First-principles data

compound & space group & case & method & remark & result \\
\hline
germanium & - & substitutional Pd atom (Pd_Ge), at the measured lattice, charge -2, atom: Ge with 1 Pd at 2.38 Å and 3 Ge at 2.43 to 2.46 Å, 2.4 Å from the defect & r2SCAN ΔSCF & such values missed their lab check; the ground state's spin is unsure; one k-point can split like atoms by about 0.3 eV & Ge 2p XPS chemical shift relative to the defect-free host -1.06 eV; initial-state component of the germanium 2p XPS chemical shift, referenced to the defect-free host -1.01 eV; final-state contribution to the Ge 2p core-level shift relative to the perfect crystal -0.05 eV \\
interface-adjacent H interstitial in the HfO2/GaAs(110) heterostructure & - & 0.2 Å into the GaAs from interface 2, the lower (110) face of GaAs against HfO2, bonded to 1 O at charge +1, bonded to 2 Hf at charge -1 & hybrid DFT (HSE06) & one site in one model; its depth differs with its charge; this method missed its lab check & trap energy ET − EV for the +1/-1 transition, with respect to the GaAs valence band 0.65 eV; depth of the (+1/-1) level below the GaAs conduction band minimum 0.60 eV; thermodynamic transition level ε(+1/-1) relative to the valence band maximum of amorphous HfO2 3.75 eV; EC − Et (+1/-1, a-HfO2) 1.80 eV \\
amorphous HfO2 on an amorphous InGa3Zn2O8 substrate & - & In atom (bonded to 4 O at 2.02 to 2.10 Å; 3.0 Å from the defect's centre; 5.4 Å into the amorphous InGa3Zn2O8 from the interface) at an O vacancy with added 2 H (charge +2; 5.9 Å into the amorphous InGa3Zn2O8 from the interface) in a stack & HSE06 ΔSCF & atoms' shifts narrowly missed their lab check; one small model of the interface; includes a wider rearrangement of the stack; atoms move off their sites; the passivant doesn't stay bonded at the defect & In 3d core-level shift (CLS) referenced to the same atom in the defect-free cell 0.31 eV \\
fluorinated m-HfO2(-111) holding 18.3 F/nm², after 4.6/nm² exchanges of O for 2 F & - & one impact of a neutral 25 eV Ar atom, vertical incidence, aimed 0.1 Å from the highest Hf, line passing 1.35 Å from an F at z = +1.2 Å and 1.67 Å from an F at z = +1.0 Å (z up from the top), slab 0 K & RPBE on r2SCAN geometries & not checked against measurements; one trajectory, not a mean & post-impact energy of the relaxed slab and all species leaving it, kinetic energy excluded, with respect to the original slab and the isolated projectile 2.52 eV \\
zinc-blende InP & F-43m & Si on P's site, charge 0, spin 1/2, about Cs symmetry & r2SCAN on HSE06 geometries & sensitive to the k-mesh & summed spin population Σρ(In) 0.11 electrons; summed spin population Σρ(P) 0.68 electrons; summed spin population Σρ(Si) 0.21 electrons \\
InAl7N8 & Cm & Fe dopant on an In site (Fe_In), ordered alloy, Δμ_Fe = -0.11 eV and Δμ_In = 0 eV relative to the elemental phases & r2SCAN with HSE06 band edges & not checked against measurements & defect formation energy of the +2 charge state for EF at the valence band edge -1.34 eV; defect formation energy of the +1 charge state for EF at the valence band edge -0.98 eV; defect formation energy of the 0 charge state for EF at the valence band edge -0.09 eV; defect formation energy of the -1 charge state for EF at the valence band edge 3.60 eV; defect formation energy of the -2 charge state for EF at the valence band edge 8.93 eV; energy of defect formation with the Fermi level at the gap centre -0.09 eV \\
N-doped amorphous Ga-Zn-O (one N_O, Ga:Zn = 2:1) & - & site-averaged (n = 7), host O bonded to 2 Ga and 1 Zn before substitution & hybrid DFT (HSE06) & a learned potential made the glass; not checked against measurements, and a related check on crystals missed; the RPA puts such levels lower in energy & charge-state transition level (1+/1−) under the CBM 1.34 eV \\
amorphous indium zinc oxide with an atomic In:Zn ratio of 1:2 & - & Zn atom (bonded to 4 O; 3.57 Å from the defect) at an O vacancy with two H 4.3 Å away (charge 0; as two H on metals; the missing O was bonded to 4 In; the metals nearest to the vacant site are In at 2.2 Å, In at 2.7 Å, In at 2.7 Å, In at 2.9 Å and Zn at 3.0 Å) & LAK on r2SCAN geometries & such values missed their lab check; a learned potential made the glass; includes a lasting rearrangement of the glass & ⁶⁷Zn NMR quadrupolar coupling parameter C_Q 29.4 MHz \\
diffusion of the pair of substitutional Mn and a vacancy on Si sites in bulk tetragonal MoSi2 & - & - & DFT (r2SCAN) & this method missed its lab check & migration energy 0.77 eV \\
amorphous indium zinc oxide with an atomic In:Zn ratio of 1:5 & - & O atom (bonded to 4 Zn; 2.57 Å from the defect) at an O vacancy holding one H (charge +1; as H on metal; the missing O was bonded to 2 In and 2 Zn; nearest metals Zn at 2.0 Å, Zn at 2.0 Å, In at 2.2 Å, In at 2.9 Å and Zn at 3.2 Å) & HSE06 on r2SCAN geometries & such values missed their lab check; a learned potential made the glass & electric quadrupole coupling constant C_Q of the O-17 nucleus 1.87 MHz \\
amorphous indium zinc oxide with an atomic In:Zn ratio of 5:1 & - & In atom (bonded to 5 O; 2.87 Å from the defect) at two interstitial H from a split H2 (charge 0; as one H on metal and a hydroxyl; the metals nearest to either H are In at 1.8 Å, Zn at 2.3 Å, Zn at 2.4 Å, In at 2.8 Å and In at 2.8 Å) & HSE06 on r2SCAN geometries & such values missed their lab check, which had only other elements; a learned potential made the glass & C_Q(¹¹⁵In) -335 MHz \\
Ca2Pt2Cd & Immm & - & r2SCAN + Boltzmann transport & this method missed its lab check & ρph along the a axis at 373 K 11.2 μΩ cm; ρb(373 K), phonon-limited 13.3 μΩ cm; electron-phonon resistivity at 373 K along [001] 17.9 μΩ cm; directionally averaged electron-phonon resistivity at 373 K 13.6 μΩ cm \\
Ni(iPr-amd)2* → Ni(CH3CH(CH2)NC(CH3)NCH(CH3)CH3)(iPr-amd)* + H* on Al/Ni-terminated NiAl(110) at a C2H5 precoverage of 3.0 nm⁻² & - & 1.64 nm² cell, iPr-amd: N,N'-diisopropylacetamidinate & r2SCAN+rVV10//rev-vdW-DF2 & the same calculation in rev-vdW-DF2 missed its lab check on clean surfaces' barriers; the surface itself rearranges; any barrier to entering the layer is left out & transition-state level on the energy profile, with the gas-phase reactant as zero 0.14 eV \\
adsorbed In monomer on the p(2×2) buckled-dimer phase of clean Si(100) & - & - & r2SCAN+rVV10 & this method missed its lab check on barriers; may depend on the cell and k-mesh & minimum activation energy for surface diffusion by hopping 0.298 eV; activation energy for surface diffusion by hopping, second-lowest-barrier direction 0.336 eV \\
aluminum arsenide & F-43m & H interstitial at the Al-core 90° Shockley partial dislocation, Burgers vector 1/6⟨112⟩, line along ⟨110⟩, glide plane (111), core structure: glide set, with the double-period reconstruction, one defect per 16.1 Å of line & DFT (r2SCAN) & this method missed its lab check in Si; includes the potential of a charged line, which depends on the cell & binding energy to the dislocation (positive = attractive) at a Fermi level 0.78 eV above the VBM 2.31 eV; binding energy to the dislocation (positive = attractive) at a Fermi level 1.29 eV above the VBM 1.35 eV \\
aqueous-phase scission of the tantalum–oxygen bond in TaO(OH)2-OTaO(OH)2 (a molecular model for Ta2O5) by HF & - & pathway with the entering group first bound to the metal, at 1 M etchant with 6 more explicit waters & ωB97M-V/SMD//B3LYP-D4 & this method missed its lab check; includes the metal's uptake of water; the metal may hold too few waters; forms with a further bridge, which can be much lower, were left out & Eel(product complex) − Eel(separated reactants) -184.5 kJ/mol \\
hydroxylated α-cristobalite SiO2(101) (single silanols, 4.9 OH/nm²) & - & I atom (bonded to Ga; accepting an H bond from O; one of 3 alike) of intact adsorbed GaI3, adsorbed at an areal density of 0.61/nm² & r2SCAN ΔSCF on r2SCAN+rVV10 geometries & not checked against measurements & I 3d5/2 binding energy shift relative to I bonded to Ga in gas-phase GaI3 -0.90 eV; initial-state term of ΔEB(I 3d5/2) relative to I attached to Ga in GaI3 gas -0.35 eV; electronic relaxation part of the iodine 3d5/2 XPS shift, referenced to I attached to Ga in GaI3 vapour -0.55 eV \\
amorphous gallium zinc oxide with an atomic Ga:Zn ratio of 1:2 & - & O atom (bonded to 4 Zn at 1.89 to 1.97 Å), pristine, quenched model 6 & LAK on r2SCAN geometries & such values missed their lab check; a learned potential made the glass & electric quadrupole coupling constant C_Q of the O-17 nucleus -1.79 MHz \\
aqueous conversion of [Ru(NH3)5(H2O)2]⁴⁺ (capped trigonal prismatic, singlet) to [Ru(NH3)5(H2O)]⁴⁺ (octahedral, triplet) & - & stoichiometry completed with H₂O(l) & r2SCAN-D4/SMD//B3LYP-D4 with no outer waters & not checked against measurements & standard ΔG at 25 °C -8.5 kJ/mol \\
vanadium trialuminide & I4/mmm & brittle cleavage parallel to the (100) crystallographic plane, D0₂₂ structure, cleaved between planes 1.87 Å apart, both faces terminated by V and Al & DFT (r2SCAN) & - & bonds cut per unit area of the cleavage plane 51.9 per nm²; longitudinal stiffness coefficient C_nnnn along the plane normal n 247 GPa \\
titanium nitride (3 7 5) & Fm-3m & Ti-terminated (111) terraces with unreconstructed steps, PBEsol-preferred edge termination at μ halfway between the pure-element limits, least-coordinated atom Ti with 3 neighbours, N-rich by 1 atom per period relative to bulk plus terraces & RPBE on rescaled PBEsol geometries & not checked against measurements & γ_surf (chemical potentials midway between the pure elements' limits) 2.62 J/m^2 \\
the aqueous oxidation of the In-Sb bond of In(OH)2(H2O)-SbH2 (a cluster model of InSb) by Br2 & - & 3 further explicit waters, etchant at 1 mol/L, multistep oxidation & PBE0-D3(BJ)/SMD//B3LYP-D4 & this method missed its lab check; no saddle was found, so a constrained structure stands in for it; in ωB97M-V/SMD it lies below a neighboring minimum, so is no barrier from that side; includes the metal's uptake of water; the metal may hold too few waters & Gibbs free energy of TS2 (Sb–O bond formation) relative to the separated reactants at 25 °C -178.0 kJ/mol \\
baddeleyite (zirconia) & - & Cl dopant on an O site (Cl_O), O site, CN = 3 (Zr), d_avg = 2.09 Å, M = 0 μB (q = +1), 1 μB (q = 0) & hybrid DFT (HSE06) & the host also self-traps holes; such values missed their lab check & 0 K emission peak width (FWHM) for capture of a VBM hole by the 0 charge state 0.53 eV \\
Pca2_1 HfO2 (100) slab in vacuum (6 cation layers) & - & 1×2 surface cell, polar axis c, bare, 2 Sc on the Hf sublattice and 1 O vacancy per 51 Å² cell, defects in the middle layers & one-shot HSE06 on r2SCAN+rVV10 orbitals and geometries & not checked against measurements; the doped film is only metastable; the k-mesh can miss a band edge & ionization energy (IE) on the side with the higher vacuum energy 8.45 eV; surface ionization potential on the side where the vacuum level lies lower 8.18 eV; electron affinity (EA) at the higher-vacuum-level face 3.21 eV; electron affinity (EA) on the lower-vacuum-level side 2.94 eV; calculated electronic band gap (counting any surface states) 5.24 eV \\
gallium nitride & - & complex formed by a N vacancy and a Mn dopant on a Ga site (V_N–Mn_Ga), charge +2, spin 3/2, about Cs symmetry, nucleus: Ga with 4 N at 1.93 to 1.98 Å, 3.08 Å from the atom with the most spin, mean of 2 alike & PBEsol on HSE06 geometries & may be spin-contaminated & ⁶⁹Ga quadrupole coupling constant 11.1 MHz; local spin population from Voronoi analysis 0.011 electrons \\
post-reaction complex for the gas-phase ligand metathesis Ta(CH3)Cl4 + Al(CH3)3 → Ta(CH3)2Cl3 + Al(CH3)2Cl & - & total electron spin 0 & PBE0-D3(BJ)//ωB97X-D3(BJ) & not checked against measurements & enthalpy relative to the separated reactants at 298 K -92.8 kJ/mol \\
vapor-phase ligand metathesis of Ta(CH3O)5 with SiH2Cl2 giving Ta(CH3O)4Cl and SiH2ClOCH3 & - & - & PW6B95-D3(BJ)//ωB97X-D3(BJ) & not checked against measurements & ΔrH(298 K) -47.4 kJ/mol \\
Ni2Al3 & P-3m1 & vacancy-mediated Hf diffusion, replacing aluminum, with an aluminum-site vacancy as its partner & DFT (r2SCAN) & not checked against measurements; the host rearranges differently round the pair and the lone vacancy; in the lowest pair an atom of Ni has filled the Al vacancy and left its own site empty & Eb(solute–vacancy), with Eb > 0 for attraction 0.73 eV \\
a Si vacancy with 2 N in place of 2 C beside it near the interface of SiO2 on the polar faces of 4H-SiC & - & 3.2 Å into the 4H-SiC from interface 1, the Si face, (0001), of 4H-SiC against SiO2 & HISS & one site in one model; the same calculation in HSE06 missed its lab check & thermodynamic transition level ε(-1/-2) relative to the 4H-SiC valence band maximum 2.65 eV \\
elementary step MoO2Cl2* → MoOCl2* + O* on CH3-covered Mo(110) with 3.6 preadsorbed CH3 per nm² & - & 1.12 nm² of surface per periodic cell & r2SCAN+rVV10//rev-vdW-DF2 & the same calculation in rev-vdW-DF2 missed its lab check on clean surfaces' barriers & activation barrier relative to the adsorbed reactant 0.15 eV \\
beta-gallium oxide & C2/m & Pd dopant on a Ga site (Pd_Ga), Ga site, CN = 6 (O), d_avg = 2.00 Å, M = 1 μB (q = 0), 2 μB (q = -1) & DFT (r2SCAN) & such energies were too low in their lab check & vertical absorption energy for exciting an electron from the defect at charge -1 to the conduction band 1.66 eV \\
gas-phase dissociative ionization e⁻ + LaCl3(SMe2) → LaCl3⁺ + Me2S + 2 e⁻ & - & - & CCSD(T)//ωB97X-D3(BJ) & not checked against measurements & thermochemical onset at 0 K 11.28 eV \\